At the DFT-LDA level, HfCoAl$_{2}$ (Cmcm) shows an incompressibility of 155 GPa.

At the DFT (r2SCAN) level, Sr2MnAs2 (Cmc21) shows an enthalpy of formation of -1.2 eV atom⁻¹.

According to DFT (r2SCAN), InS (Pnnm) has a shear modulus of 19 GPa and a Young's modulus E of 47 GPa.

According to DFT (r2SCAN), Nd$_{2}$Ni$_{2}$Al (Immm) (remark: 4f moments left out) has a total magnetic moment per atom of 0.0 μB/atom.

At the DFT (r2SCAN) level, HfNb$_{2}$B$_{4}$ (015) (Immm) shows a γ$_{surf}$ of 3.2 J m⁻².

According to DFT (r2SCAN), Hf$_{2}$ZnAl$_{5}$ (Pbam) has a mass density of 7.01 g/cm3, an energy relative to competing phases of 9 meV/atom, an energy of cohesion of 4.47 eV atom⁻¹ and a DOS at the Fermi level of 0.28 per eV per atom.

At the derived from HSE06, and from the study of self-trapping (r²SCAN, with the carrier's self-interaction removed), with any spin-orbit correction level, β-MgMoO$_{4}$ shows a calculated energy gap, corrected for any spin-orbit coupling, minus the depth of the self-trapped electron state below the CBM of 3.35 eV.

At the DFT (r2SCAN) level, ZrNbPd$_{6}$ (P4/mmm) shows an incompressibility of 194 GPa.